DFT results

## AgPtMg2 (space group Fm-3m)
r2SCAN results
σ_abs/V for a small spherical nanoparticle in water at λ = 400–700 nm: 22 μm²/μm³
σ_abs/V for a small spherical nanoparticle in water at λ = 700–1350 nm: 1.7 μm²/μm³

## Ca3Zn9In2 (space group Immm)
r2SCAN results
unscreened Drude plasma energy: 4.94 eV
unscreened plasma energy (minimum over polarisation directions): 4.47 eV
lowest plasmon energy: 11.46 eV
Q_LSP (−ε′/ε″) at 633 nm: 0.67
solar absorptance of an opaque sample: 29 %
visible light transmittance of a 10 nm film: 20 %

## TlMoO2(PO4) (space group Fddd)
r2SCAN shifted to the HSE06 gap results
refractive index n (λ → ∞): 1.98
electronic part of the relative permittivity (εel): 3.93
index of refraction at 589 nm: 2.04
birefringence Δn at long wavelengths: 0.116
birefringence (λ = 589 nm): 0.129
Abbe number (νd): 22

## NiIr4In5 (space group P4/mmm)
r2SCAN results
average Bader volume per Ni atom: 13.9 Å^3
average Bader volume per Ir atom: 19.8 Å^3
average Bader volume per In atom: 14.3 Å^3

## C30H32N2 (space group P-1)
r2SCAN+rVV10 shifted to the HSE06 gap results
refractive index n for 589 nm light polarised at 11° to the c axis: 1.68
589 nm refractive index along an indicatrix axis inclined at 47° to b: 1.77
index of refraction at 33° to the a-axis for a wavelength of 589 nm: 1.86

## RuMnTa2 (space group Fm-3m)
r2SCAN results
Ta 5d projected DOS at the Fermi level (states/eV per Ta atom): 0.71
Mn 3d projected DOS at the Fermi level (states/eV per Mn atom): 0.40
Ru 4d projected DOS at the Fermi level (states/eV per Ru atom): 0.85

## Cu2SbAs (space group Amm2)
r2SCAN results
unscreened plasma frequency: 5.96 eV
√⟨v_F²⟩: 8.27 ×10⁵ m/s
product of resistivity and mean free path: 12.8 ×10⁻¹⁶ Ω m²
smallest intraband plasma frequency: 3.00 eV
maximum plasma frequency: 7.64 eV
resistivity × MFP along the best axis: 8.30 ×10⁻¹⁶ Ω m²

## AgKB2Cl8 (space group R-3)
HSE06 results
calculated minimum direct band gap: 5.90 eV
calculated band gap with SOC: 5.65 eV